Calculations on Ga2TeSe2 (Cc) (at 300 K) with r2SCAN+rVV10 yield a frequency below which heat is carried (50%) of 30 cm-1 and a frequency below which heat is carried (90%) of 76 cm-1.
Calculations on FeZr3F15 (R-3c) (at 300 K) with r2SCAN+U yield a frequency below which heat is carried (50%) of 63 cm-1 and a frequency below which heat is carried (90%) of 196 cm-1.